BN, N recoil, hexagonal BN structure, atom with 3 B neighbours, 192 atoms at 0 K, lattice from r2SCAN+rVV10, recoil direction [-0.1 -0.52 0.62 1] (77° from a bond), passing 1.2 Å from the B atom 3.0 Å along the path, one run with a 24.8 eV recoil
functional: r2SCAN molecular dynamics
distance between the recoiling atom and its original site 2.43 fs into the recoil: 0.45 Å
distance between the recoiling atom and its original site 3.66 fs into the recoil: 0.66 Å
distance between the recoiling atom and its original site 5.54 fs into the recoil: 0.98 Å
distance between the recoiling atom and its original site 8.2 fs into the recoil: 1.39 Å
distance between the recoiling atom and its original site 11.98 fs into the recoil: 1.88 Å
distance between the recoiling atom and its original site 17.67 fs into the recoil: 2.42 Å

amorphous SiC:H dielectric whose H atomic fraction is 42% (represented by Si<sub>40</sub>C<sub>44</sub>H<sub>60</sub>), reaction Si-CH3 + HBr → Si-Br + CH4 of one molecule with one Si-CH3 bond, 3 typical bonds, averaged
functional: rev-vdW-DF2 on r2SCAN+rVV10 geometries
remark: the same calculation in r2SCAN+rVV10 missed its lab check on reaction energies; the glass is a bond-switching model
ΔE<sub>rxn</sub> (vs. free molecule + empty glass, by-product removed to the gas phase, negative = favourable): -1.22 eV